Relaxed structures from a DFT study of Al on Ga's site next to Mg on Ga's site in GaN (P63mc)

They can include metastable forms, forms that only their symmetry keeps from distorting, and reference structures, such as a clean host or a free molecule. Many lattices were held, and may come from another functional. Learned potentials proposed many of the starting structures, and made any amorphous part.

A supercell with the defect (1 Al, 76 Ga, 1 Mg and 78 N atoms, charge -1), relaxed in r2SCAN:
156
Lattice="11.1438 -2.7574 5.1846 -1.592 -8.2721 10.3692 6.3679 -5.5148 -10.3692" pbc="T T T"
N 7.958 -6.433 -8.417
Ga 6.369 -7.354 -7.776
N 6.371 -7.355 -5.824
N 9.555 -7.35 -5.828
N 12.741 -7.354 -5.823
N 4.778 -4.594 -5.834
Ga 6.368 -9.191 -5.165
Ga 4.779 -6.432 -5.187
Ga 7.961 -6.429 -5.189
Ga 11.147 -6.434 -5.185
N 6.365 -9.193 -3.217
N 9.557 -9.188 -3.242
N 12.738 -9.192 -3.232
N 15.92 -9.194 -3.23
N 4.771 -6.429 -3.242
N 7.966 -6.43 -3.243
N 11.145 -6.434 -3.231
N 3.183 -3.674 -3.233
N 6.368 -3.68 -3.228
Ga 4.765 -10.12 -2.563
Ga 7.97 -10.115 -2.574
Ga 11.142 -10.107 -2.588
Ga 14.329 -10.11 -2.592
Ga 9.548 -7.355 -2.591
Ga 12.738 -7.353 -2.593
Ga 6.367 -7.341 -2.577
Ga 15.93 -7.346 -2.607
Ga 4.774 -4.596 -2.589
Ga 7.96 -4.599 -2.586
N 8.032 -10.151 -0.664
N 6.366 -7.273 -0.664
N 6.321 -12.842 -0.622
N 4.7 -10.205 -0.646
N 11.168 -10.109 -0.638
N 14.335 -10.111 -0.641
N 3.186 -7.359 -0.638
N 9.555 -7.352 -0.639
N 12.739 -7.351 -0.639
N 4.762 -4.575 -0.637
N 7.973 -4.579 -0.636
N 11.146 -4.594 -0.636
N 3.175 -1.828 -0.637
Al 4.76 -11.943 -0.014
Ga 7.957 -11.939 -0.009
Ga 11.14 -11.949 -0.004
Ga 14.329 -11.95 0.001
Mg 6.359 -9.199 -0.017
Ga 9.549 -9.205 -0.008
Ga 12.746 -9.191 0.003
Ga 4.789 -6.43 -0.008
Ga 7.946 -6.433 -0.007
Ga 11.141 -6.437 -0.001
Ga 14.331 -6.433 -0.003
Ga 3.176 -3.668 0.002
Ga 6.369 -3.681 -0.003
Ga 1.585 -0.901 -0.003
N 4.771 -11.952 1.894
N 14.324 -11.948 1.948
N 9.554 -14.709 1.954
N 7.96 -11.951 1.953
N 11.142 -11.95 1.951
N 3.179 -9.193 1.953
N 6.367 -9.191 2.025
N 9.556 -9.193 1.955
N 12.739 -9.191 1.956
N 1.592 -6.433 1.953
N 4.774 -6.43 1.954
N 7.96 -6.431 1.955
N 11.145 -6.434 1.954
N 3.18 -3.674 1.955
N 6.368 -3.677 1.953
N 9.553 -3.673 1.958
Ga 6.358 -12.856 2.575
Ga 9.547 -12.865 2.588
Ga 12.734 -12.865 2.595
Ga 4.788 -10.11 2.58
Ga 7.947 -10.102 2.59
Ga 11.142 -10.11 2.591
Ga 14.333 -10.113 2.594
Ga 3.188 -7.357 2.586
Ga 6.366 -7.368 2.591
Ga 9.547 -7.355 2.587
Ga 12.736 -7.354 2.592
Ga 1.59 -4.596 2.595
Ga 4.774 -4.598 2.589
Ga 7.96 -4.599 2.591
Ga 11.143 -4.595 2.593
Ga 3.183 -1.835 2.59
Ga 6.37 -1.84 2.591
N 6.363 -12.864 4.534
N 9.546 -12.87 4.544
N 12.713 -12.868 4.545
N 1.589 -10.108 4.545
N 11.145 -10.11 4.547
N 3.184 -7.353 4.544
N 9.551 -7.353 4.546
N 12.735 -7.355 4.546
N 1.591 -4.595 4.547
N 4.776 -4.593 4.544
N 7.962 -4.594 4.547
N 11.144 -4.599 4.546
N 14.359 -15.622 4.565
N 4.766 -10.119 4.55
N 7.968 -10.115 4.558
N 6.366 -7.342 4.559
Ga 12.747 -14.706 5.18
Ga 4.775 -11.95 5.187
Ga 7.956 -11.95 5.182
Ga 14.336 -11.973 5.174
Ga 11.136 -11.95 5.184
Ga 3.185 -9.192 5.184
Ga 6.365 -9.192 5.166
Ga 9.552 -9.192 5.186
Ga 12.743 -9.197 5.183
Ga 1.591 -6.436 5.186
Ga 4.774 -6.433 5.187
Ga 7.959 -6.433 5.186
Ga 11.144 -6.437 5.183
Ga 3.184 -3.674 5.182
Ga 6.368 -3.678 5.185
Ga 9.554 -3.675 5.185
N 12.735 -14.706 7.136
N 7.958 -11.95 7.137
N 11.14 -11.949 7.138
N 3.183 -9.193 7.139
N 6.366 -9.192 7.131
N 9.553 -9.189 7.14
N 1.588 -6.442 7.132
N 4.772 -6.432 7.142
N 7.96 -6.434 7.141
N 11.144 -6.435 7.137
Ga 9.549 -12.868 7.778
Ga 12.737 -12.866 7.774
Ga 1.591 -10.108 7.778
Ga 4.777 -10.112 7.775
Ga 7.958 -10.109 7.771
Ga 11.145 -10.111 7.774
Ga 3.179 -7.353 7.782
Ga 6.366 -7.355 7.775
Ga 9.553 -7.351 7.779
Ga -0.005 -7.345 7.788
N 4.78 -10.112 9.731
N 7.963 -10.104 9.725
N 11.145 -10.111 9.726
N 3.186 -7.37 9.732
N 6.369 -7.355 9.729
N 9.556 -7.35 9.73
Ga 7.964 -11.94 10.372
Ga 11.144 -11.947 10.374
Ga 3.186 -9.196 10.371
Ga 6.37 -9.191 10.371
Ga 9.554 -9.189 10.367
N 11.143 -11.946 12.327
N 6.372 -9.193 12.326
N 9.551 -9.197 12.309
Ga 7.967 -10.108 12.975
